{"compound": "V-Fe-Cu compound VFe₂Cu", "space_group": "I4̄m2", "method": "MACE-MPA-0 (machine-learned potential)", "lowest zone-center optical phonon frequency (negative if imaginary) [cm⁻¹]": 125.7}